Simulation summary

When a substitutional Zr impurity at the Al site (Zr<sub>Al</sub>) in AlSb is calculated with r2SCAN+rVV10, the QTAIM charge of the Zr atom with the defect in the +1 charge state is 1.58 e, the QTAIM charge of the Zr atom with the defect in the 0 charge state is 1.41 e and the QTAIM charge of the Zr atom with the defect in the -1 charge state is 1.20 e.
We ran r2SCAN with HSE06 band edges + a hydrogenic model with r2SCAN's band mass on a substitutional Sn impurity at the Ga site (Sn<sub>Ga</sub>) in GaInO<sub>4</sub>Zn (R3m) (remark: the host's gap may be too narrow; this method missed its lab check) and found that its (1+/0) CTL above the VBM is 3.00 eV and its (1+/0) CTL below the CBM is 0.03 eV.
We ran DD-r2SCAN on a complex of a missing Be atom and the H interstitial (v<sub>Be</sub>–H<sub>i</sub>) in α-BeO (most stable geometry for each charge state) (remark: not checked against measurements) and found that its V<sub>rel</sub> (q = +1, E<sub>F</sub> = VBM) is 3.7 Å^3, its Ω<sub>rel</sub> for q = +1 with E<sub>F</sub> at the conduction-band minimum is 11.8 Å^3, its gradient of formation energy against tensile biaxial strain, (001) plane, charge +1, p-type limit (E<sub>F</sub> at VBM) is -24 meV/%, its strain derivative of the defect formation energy for uniaxial stress along [100] (tensile strain positive), charge state +1, E<sub>F</sub> at the VBM, minimum over defect orientations is -19 meV/% and its max ∂E<sub>form</sub>/∂ε for [100] uniaxial stress, tension positive, maximum taken over orientations, charge state q = +1, ε<sub>F</sub> = VBM is -3 meV/%.
We ran HSE06 on r2SCAN+rVV10 geometries on wurtzite-type GaN substituted with zinc on 18.8% of the cation sites and compensating nitrogen vacancies on 6.25% of the nitrogen sites (stress-free, single Ga<sub>39</sub>Zn<sub>9</sub>N<sub>45</sub> special quasirandom structure, collective polarization reversal through the hexagonal-BN-like intermediate) and found that its calculated E<sub>gap</sub> (at the transition state) is 1.39 eV.
When an isolated pair of neutral S atoms (lowest electronic state found, spin-unrestricted) is calculated with scalar-relativistic r2SCAN, the expectation value of the total spin-squared operator S² at r = 1 Å is 2.01, the expectation value of the total spin-squared operator S² at r = 1.1 Å is 2.01, the expectation value of the total spin-squared operator S² at r = 1.2 Å is 2.01, the expectation value of the total spin-squared operator S² at r = 1.3 Å is 2.01, the expectation value of the total spin-squared operator S² at r = 1.4 Å is 2.01 and the expectation value of the total spin-squared operator S² at r = 1.5 Å is 2.01.
We ran r2SCAN-D4//ωB97X-D3(BJ) on the homogeneous gas reaction in which BBr3 and AlCl3 swap ligands to yield BBr2Cl and AlBrCl2 (remark: not checked against measurements) and found that its ΔH<sub>rxn</sub> at 298 K is -9.2 kJ/mol.
When the reaction SiHCl3(g) → SiCl3* + H* (dissociative adsorption) at two neighbouring top atoms (bare Si and bare Si) on otherwise H-covered Si(111) (1.15 nm² cell) is calculated with transition-state theory on r2SCAN+rVV10 (remark: this method missed its lab check on barriers), the log10 r (r in s⁻¹ per free site), from the gas phase at 1 Torr and 400 °C is 2.4, the log10 r (r in s⁻¹ per free site), from the gas phase at 1 Torr and 600 °C is 2.4, the log10 r (r in s⁻¹ per free site), from the gas phase at 1 Torr and 800 °C is 2.4, the log10 r (r in s⁻¹ per free site), from the gas phase at 1 Torr and 1000 °C is 2.4, the base-10 logarithm of the rate constant (s⁻¹) at 400 °C, with the adsorbed state as the initial state is 11.1 and the base-10 logarithm of the rate constant (s⁻¹) at 600 °C, with the adsorbed state as the initial state is 11.4.
We ran rev-vdW-DF2//r2SCAN+rVV10 on GaMe3 adsorbed on bare Ge(100), with buckled dimers (p(2×2)) (coverage 0.78 per nm², reacted: split into GaC2H6 (on Ge) and CH3 (on Ge), 1 Ga-C bond opened) (remark: the same calculation in r2SCAN+rVV10 missed its lab check; other products may be lower) and found that its reaction energy for chemisorption from the gas, with reaction at the surface (negative = exothermic) is -1.72 eV.
We ran rev-vdW-DF2 on one Cr atom on substrate-free monolayer 1H-TaS<sub>2</sub> with an isolated O_S point defect in the top S sublayer (adsorbed from above, 48-atom sheet supercell) and found that its E<sub>vac</sub> − E<sub>F</sub> on the atom's side is 5.64 eV.
We ran r2SCAN+rVV10 on the reaction Si-Si + NH3 → Si-NH2 + H-Si of one molecule with one Si-Si bond in amorphous Si<sub>44</sub>O<sub>66</sub> (SiOₓ, x = 1.5) (at one 2.34 Å bond picked as typical, with the attacked Si bonded to 2 O and 2 Si, and the leaving Si to 4 Si at angles of 96°, 97° and 104° to the bond, at the transition state) (remark: the glass is a bond-switching model; the highest of 2 saddles) and found that its net charge on the attacked Si by Bader partitioning is 2.37 e, its partial charge (Bader) on the leaving Si is 0.16 e, its AIM charge on the nitrogen atom from the reactant molecule is -1.44 e and its AIM charge on the hydrogen atom being transferred is 0.46 e.
We ran PBE0-D3(BJ)//ωB97X-D3(BJ) on gaseous OsO2Cl2 (name: dichlorodioxoosmium) (remark: not checked against measurements) and found that its vertical ionisation energy (VIE) is 9.93 eV, its adiabatic IP is 9.60 eV, its vertical EA is 2.39 eV, its adiabatic electron affinity is 2.82 eV and its anion vertical electron detachment energy (VEDE) is 3.14 eV.
We ran PBE0-D3(BJ) on r2SCAN+rVV10 geometries on one Ar atom in fluorosilicate glass (SiOF) with 7% F (modelled as Si36F8O68) (at one cell's bottleneck, in a ring of 8 Si and 8 O atoms, centred 2.44 Å from the nearest atom of the undisturbed glass, closest contact Ar to O 2.76 Å) (remark: not checked against measurements; the glass is a bond-switching model) and found that its activation energy for permeation, from the gas phase to the top of the easiest path through the glass is 0.55 eV and its bottleneck energy of the easiest diffusion path through the glass, relative to the most stable site is 0.78 eV.
We ran BEEF-vdW on rev-vdW-DF2 geometries on an ordered monolayer of the sulfonic acid C18H38O3S (R-SO3H → RSO3* + H*, R = octadecyl, H* on a surface anion) on bare Cu2O(111) (3.23 molecules per nm², 1 per cell) (remark: this kind of calculation missed its lab check; such changes were mostly too negative; a non-stoichiometric surface may be more stable; includes a rearrangement of the surface) and found that its ΔΦ (vacuum level shift, no band bending) is -0.74 eV.
When BN on the Al/Ni-terminated (110) surface of NiAl is calculated with rev-vdW-DF2, the Bader charge on the adsorbate (net) is -1.61 e, the work-function difference between the surface with and without the adsorbate, one adsorbate per 0.94 nm² is 0.05 eV and the wavenumber of the stiffest harmonic adsorbate mode is 1238 cm-1.
We ran r2SCAN+rVV10 on rutile-structured TiO<sub>2</sub> with 1 aluminum substituted for titanium and 1 interstitially incorporated hydrogen per 8 formula units (most stable candidate in the search, +2% biaxially strained (110) layer with P1 symmetry) (remark: not checked against measurements) and found that its CN_eff(Ti) is 5.5, its maximum atomic displacement of Ti relative to its ideal position is 0.24 Å, its maximum atomic displacement of O relative to its ideal position is 0.23 Å, its mean hydrogen–ligand distance is 0.980 Å, its d<sub>min</sub> of H bonds is 0.980 Å and its CN_eff(H) is 1.
When the reaction Si-C + H2O → Si-OH + H-C of one molecule with one Si-C bond in amorphous SiC:H with a hydrogen content of 42 at.% (simulation cell Si<sub>40</sub>C<sub>44</sub>H<sub>60</sub>) (Si–C 1.86 Å, one bond taken as typical, target Si linked to 1 H and 3 C, outgoing C linked to 4 Si at 95°/104°/109° to the bond) is calculated with PBE0-D3(BJ) on r2SCAN+rVV10 geometries (remark: barely checked against measurements; the glass is a bond-switching model; probably about 0.2 eV too low, to judge by coupled cluster on molecules), the barrier height ΔE‡ relative to the infinitely separated molecule and glass is 2.46 eV and the activation energy relative to the molecule's lowest-energy state next to the bond is 2.67 eV.